1. Mg2O6SiZr in R3: SevenNet-0 (machine-learned potential) lowest zone-centre optic mode frequency (negative when imaginary) 181.5 cm^-1
2. BCOs in P-6m2, in the unit cell of CoBC: RPBE calculated energy gap 0.00 eV
3. yavapaiite-type BaO8P2Sn, under uniaxial strain of +1.6% in the [001] direction: HSE06@PBE calculated energy gap 5.84 eV [experiment: unstrained BaO8P2Sn (C2/m): optical gap 3.65 eV (UV absorption edge, UV-Vis absorption)]
4. Pb2ZrTiO6 in P4/mmm: DFT (PBEsol) volume per atom 13.2 Å³/atom
5. tungsten diarsenide (WAs2) in I4/mmm: PBE+D3(BJ) electronic density of states near the Fermi level (within about 0.2 eV) 0.618 states/eV per atom, ⟨vF⟩ 5.689 10⁵ m/s
6. AuAg8In2Sb in Amm2, -0.8% biaxial strain in the (001) plane: DFT (PBEsol) volume per atom 18.2 Å³/atom
7. Ba2O6SnZr in Fm-3m: PET-OMAD-S (machine-learned potential) volume per atom 14.3 Å³/atom
8. AlAs2Ga2P in I-4m2, (001) in-plane biaxial strain of +1%: optB88-vdW E_strained − E_unstrained 1.575 meV/atom, mean biaxial stress (tension positive) 1.090 GPa